Simulation summary

crystal & symmetry & case & theory & remark & work function [eV] \\
\hline
Ca$_{3}$Ni$_{4}$In$_{4}$ intermetallic & - & film with its surfaces parallel to the (001) planes, ≈8-Å-thick layer, indices in the ordered crystal's lattice basis & PBEsol & - & 4.15 \\
TiAlV$_{2}$C$_{4}$ (titanium aluminum vanadium carbide) & C2/m & (0 1 0)-oriented surface, 7.4 Å thin film & HSEsol & - & 4.74 \\
Y$_{2}$PdGa$_{2}$ intermetallic & C2/m & (0 1 0)-oriented surface, 6.4 Å thin film & PBEsol & - & 3.80 \\
Ce$_{2}$Ru$_{2}$Al intermetallic & Cmce & (0 1 0)-oriented surface, 9.9 Å thin film & SG4 & - & 2.29 \\
MoVS$_{4}$ (molybdenum vanadium sulfide) & - & neutral sulfur monovacancy ($\mathrm{v_{S}}$) (next to 1 Mo and 2 V) in a sheet, 36 atoms per supercell & HSE06 & - & 5.89 \\
CrPt$_{5}$ intermetallic & Cmmm & (0 1 0)-oriented surface, 17.5 Å thin film & r²SCAN & - & 5.40 \\
NbGeTe$_{4}$ & - & neutral germanium monovacancy ($\mathrm{V_{Ge}}$) in a sheet, 36 atoms per supercell & HISS & doubtful & 4.81 \\
TiHf$_{2}$NbO$_{8}$ (titanium hafnium niobium oxide) & Cmmm & (1 0 0)-oriented surface, 10.1 Å thin film & MS-PBEl & - & 4.77 \\
CoNi intermetallic & R-3m & (10-11)-oriented surface, 8.5 Å thin film & r²SCAN & - & 4.67 \\
TaRu$_{3}$Al$_{2}$ intermetallic & P4/mmm & (1 1 0)-oriented surface, 4.3 Å thin film & HISS+SOC & - & 4.71 \\
Mg3Y2Au4 & P-3m1 & (0001) surface, 9.5 Å film & r²SCAN+SOC & - & 3.58 \\
CrAs$_{2}$ (chromium arsenide) & Cmc2$_{1}$ & (0 1 0)-oriented surface, 22.7 Å thin film & BLYP+U & - & 4.88 \\
Nb$_{3}$PdS$_{6}$ (niobium palladium sulfide) & R-3 & (11-20)-oriented surface, 8.7 Å thin film & HSE06 & - & 5.33 \\
Ti$_{2}$CuH$_{2}$ (titanium copper hydride) & I4/mmm & (1 0 0)-oriented surface, 7.8 Å thin film & HSE06 & - & 3.66 \\
HgBi$_{2}$ intermetallic & P-3m1 & (0001)-oriented surface, 10.7 Å thin film & r²SCAN+D4 & - & 4.34 \\
MnPt$_{7}$Si$_{2}$ (manganese platinum silicide) & I4/mmm & (1 0 0)-oriented surface, 3.9 Å thin film & r²SCAN+rVV10 & not the ground state & 5.18 \\